DFT results

formula; space group; case; functional; density of states within about 0.2 eV of the Fermi level [states/eV per atom]
(110) NiSi2 surface; Fm-3m; d_slab = 7.6 Å; DFT (PBEsol); 0.278